## trigonal NiYBa8 (No. 164)
r²SCAN results
magnetic moment: 0.04 μB per atom

## cubic MnCr2O4 (manganese(II) chromite) (No. 227)
GGA-PBE results
magnetic moment: 0.00 μB per atom
expt.: saturation moment per atom = 0.171 μB (spinel)

## Fr5I3BrCl (P4mm)
r2SCAN+rVV10 results
magnetic moment: 0.00 μB per atom

## monoclinic SnSiS3 (No. 14)
GGA-PBE results
magnetic moment: 0.00 μB per atom

## monoclinic ThCN (No. 15)
r²SCAN results
magnetic moment: 0.00 μB per atom

## Tl2CdPdF6 (Fm-3m)
r²SCAN results
magnetic moment: 0.00 μB per atom

## trigonal AlBe4C2N (No. 156)
r²SCAN results
magnetic moment: 0.00 μB per atom

## trigonal MnLi2Se2Cl (No. 164)
r²SCAN results
remark: the magnetic order is undecided
magnetic moment: 0.67 μB per atom

## monoclinic AgPSe3 (No. 12)
r2SCAN+rVV10 results
magnetic moment: 0.00 μB per atom

## SrAgP (I41md)
r²SCAN results
magnetic moment: 0.00 μB per atom

## orthorhombic MnNiSbO6 (No. 65)
r²SCAN results
magnetic moment: 0.44 μB per atom

## rhombohedral Y2Po2Te (No. 166)
HSE06+D3 results
magnetic moment: 0.00 μB per atom

## triclinic Ba3P14 (No. 1)
r2SCAN+rVV10 results
magnetic moment: 0.00 μB per atom

## cubic ZrTlF6 (No. 225)
r²SCAN results
magnetic moment: 0.00 μB per atom

## cubic Ni3SrO4 (No. 223)
GGA-PBE results
magnetic moment: 0.01 μB per atom

## orthorhombic NiTm2Ge6 (No. 38)
GGA-PBE results
remark: 4f moments left out
magnetic moment: 0.00 μB per atom